DFT results

Within r2SCAN meta-GGA, MgNiAu₂ [#119] is found to have a dNN(Mg–Au) of 2.76 angstrom and a dNN(Ni–Au) of 2.76 angstrom. YMg₄Zn₂ [#136] was studied in r2SCAN meta-GGA, where its reflectance at 450 nm equals 61 %, its reflectance at 550 nm equals 70 %, its reflectance at 633 nm equals 74 % and its reflectance at 650 nm equals 74 %. Within r2SCAN meta-GGA, Fe₃Pt [#166] is found to have an elastic constant C11 of 342 GPa, an elastic constant C12 of 164 GPa, an elastic constant C13 of 98.5 GPa, an elastic constant C33 of 378 GPa, an elastic constant C44 of 60.4 GPa and an elastic constant C14 of -44.0 GPa. Sr4Zr4O11 [P1] was studied in r²SCAN shifted to the HSE06 gap, where its long-wavelength index of refraction equals 2.28, its clamped-ion dielectric permittivity ε(∞) equals 5.18, its optical constant n at 589 nm equals 1.99, its double refraction at long wavelengths equals 0.117, its Δn at 589 nm equals 0.696 and its direct-transition absorption onset at α = 1 × 10⁴ cm⁻¹ equals 1.32 eV. Within r²SCAN+U, Li₅Cr₂V₃O₁₀ [#2] is found to have a formation enthalpy of -2.42 eV atom⁻¹. Within r2SCAN meta-GGA, the 193Ir Mössbauer spectrum of Ni₂Ir [#12] is found to have an Ir isomer shift δ (vs. Ir metal) of 0.68 mm/s. Within r2SCAN meta-GGA, SrSi₇N₁₀ [#7] is found to have an effective mass of electrons of 0.49 m_0. Within r2SCAN meta-GGA, Li₆TlIrO₆ [#166] is found to have a formation enthalpy of -1.62 eV atom⁻¹. BaGa₂O₄ [#40] was studied in r2SCAN meta-GGA, where its elastic constant C44 equals 28.5 GPa, its elastic constant C55 equals 30.4 GPa and its elastic constant C66 equals 42.4 GPa. Tl₂SnTeS₅ [#36] was studied in r²SCAN+rVV10, where its dNN(Te–S) equals 2.32 angstrom, its dNN(Sn–S) equals 2.34 angstrom and its dNN(Tl–S) equals 3.03 angstrom. Within r²SCAN+rVV10, Re₂NS₂Cl₁₁ [#15] is found to have an electron density-of-states effective mass of 10 m_0, an effective DOS Nc (T = 300 K) of 8.3e+20 per cm³, an E(next same-spin CB) − E(lowest CB) of 0.00 eV, an effective mass (holes) of 40 m_0, a hole DOS mass mdh of 20 m_0 and a valence band effective density of states Nv at room temperature of 2.2e+21 per cm³. C₁₈H₁₇BrO₂S [#2] was studied in r²SCAN+rVV10, where its dNN(C–H) equals 1.08 angstrom, its dNN(C–O) equals 1.36 angstrom, its shortest C–C bond length equals 1.37 angstrom, its dNN(O–S) equals 1.50 angstrom and its dNN(C–Br) equals 1.91 angstrom. Within r²SCAN+U, NiAl₂TeO₆ [#15] is found to have an elastic constant C44 of 80.8 GPa, an elastic constant C55 of 60.8 GPa, an elastic constant C66 of 58.9 GPa, an elastic constant C15 of -4.9 GPa, an elastic constant C25 of 18.0 GPa and an elastic constant C35 of 14.6 GPa. Within r2SCAN meta-GGA, Na₂SrOsO₆ [#14] is found to have a formation enthalpy of -1.77 eV atom⁻¹. Within r2SCAN meta-GGA, K₉Sm₃Si₁₂O₃₂F₂ [#2] is found to have an average Bader volume of K of 20.6 Å³, an average Bader volume of Sm of 15.6 Å³, an average Bader volume of Si of 2.8 Å³, an average Bader volume of O of 17.6 Å³ and an average Bader volume of F of 20.5 Å³. Ce₅Ge₃C [#6] was studied in r2SCAN meta-GGA, where its V/N equals 24.0 A^3/atom. In the lab, MgGeO3 (phase not stated) shows a refractive index of 1.741 (at 589 nm, least principal value). ilmenite-type MgGeO₃ was studied in r²SCAN shifted to the HSE06 gap, where its long-wavelength index of refraction equals 1.80, its clamped-ion dielectric permittivity ε(∞) equals 3.22, its optical constant n at 589 nm equals 1.81, its double refraction at long wavelengths equals 0.036, its Δn at 589 nm equals 0.037 and its V-number equals 62. Eu(SCN)₂ [#15] was studied in r2SCAN meta-GGA, where its number of electrons in occupied 2p states per N atom equals 3.6, its DOS-weighted average of E − E_VBM over occupied N 2p states equals -6.36 eV, its number of electrons in occupied 3p states per S atom equals 4.2 and its DOS-weighted average of E − E_VBM over occupied S 3p states equals -5.03 eV. Within r²SCAN+rVV10, CsCl-type InTe is found to have a 400–700 nm absorption cross section per volume of a sphere in water in the small-particle limit of 13 μm²/μm³ and a 700–1350 nm absorption cross section per volume of a sphere in water in the small-particle limit of 7.8 μm²/μm³. Na₂Sm₂Ti₃O₁₀ [#139] was studied in r2SCAN meta-GGA, where its modulus of rigidity (G) equals 66.2 GPa, its Young's modulus equals 171 GPa, its Poisson ratio equals 0.29, its ρ_calc equals 5.26 g cm⁻³, its bulk modulus equals 135 GPa and its universal anisotropy index A^U equals 0.83. Within r²SCAN+rVV10, C17H16Cl3N3O [P-1] is found to have a Bader partial charge averaged over C sites of 0.17 e, a Bader partial charge averaged over H sites of 0.11 e, a Bader partial charge averaged over O sites of -0.66 e, a Bader partial charge averaged over N sites of -1.08 e and a Bader partial charge averaged over Cl sites of -0.25 e. Mo₂FeNi₃ [#194] was studied in r2SCAN meta-GGA, where its shortest Ni–Ni bond length equals 2.32 angstrom, its dNN(Fe–Ni) equals 2.35 angstrom and its shortest Mo–Mo bond length equals 2.71 angstrom. SrRuRhAs₂ [#119] was studied in r2SCAN meta-GGA (remark: metallic, and in good metals electrons carry most of the heat), where its electronic thermal conductivity κe at room temperature estimated using the Wiedemann-Franz law equals 17 W/m·K, its bulk-to-shear modulus ratio equals 2.29, its longitudinal wave velocity equals 4.36 km s⁻¹, its shear wave velocity equals 2.29 km s⁻¹, its mean sound velocity vm equals 2.56 km s⁻¹, its Debye temperature θD equals 281 K and its κL,min equals 0.67 W/m·K. In₂CrSnCl₆ [#2] was studied in r²SCAN+U+rVV10 shifted to the HSE06 gap, where its computed absorption onset energy minus bandgap equals 0.16 eV, its direct-transition absorption onset at α = 10 × 10⁴ cm⁻¹ equals 3.90 eV, its direct optical absorption coefficient α at λ = 589 nm equals 0.00 per μm and its ideal solar conversion efficiency of a 0.5 micron thick PV cell without phonon-assisted absorption equals 5.7 %. Within r2SCAN meta-GGA, SrAg₄Ga [#65] is found to have an interband contribution to ε2 at 3 eV of 3.8 and an interband contribution to ε2 at 5 eV of 4.2. MgS [#160] was studied in GW (G₀W₀@r²SCAN), where its computed E_gap equals 5.56 eV. Within r2SCAN meta-GGA, La₂RhGa [#11] is found to have a number of electrons in occupied 5d states per La atom of 2.1, an occupied La 5d band center relative to the Fermi level of -1.86 eV, a number of electrons in occupied 4f states per La atom of 0.2, an occupied La 4f band center relative to the Fermi level of -1.64 eV, a number of electrons in occupied 4d states per Rh atom of 8.3 and an occupied Rh 4d band center relative to the Fermi level of -2.55 eV. YbSn [#123] was studied in r2SCAN meta-GGA, where its partial DOS of Yb 5d states at EF per eV and Yb atom equals 0.28, its partial DOS of Yb 4f states at EF per eV and Yb atom equals 0.49, its partial DOS of Sn 5s states at EF per eV and Sn atom equals 0.065 and its partial DOS of Sn 5p states at EF per eV and Sn atom equals 0.33. Within r²SCAN+U, K₂MgFeCl₆ [#12] is found to have an effective mass of electrons of 6.80 m_0. Sc₆RhSn₂ [#189] was studied in r2SCAN meta-GGA, where its 400–700 nm absorption cross section per volume of a sphere in water in the small-particle limit equals 16 μm²/μm³ and its 700–1350 nm absorption cross section per volume of a sphere in water in the small-particle limit equals 7.6 μm²/μm³. YTaRh₂Sb₂ [#31] was studied in r2SCAN meta-GGA, where its hole effective mass along [100] equals 0.38 m_0, its m*h,∥c equals 0.65 m_0 and its hole effective mass along the b axis equals 31 m_0. Ta₂CAs [#194] was studied in r2SCAN meta-GGA, where its average Bader volume of Ta equals 12.5 Å³, its average Bader volume of C equals 11.8 Å³ and its average Bader volume of As equals 20.1 Å³.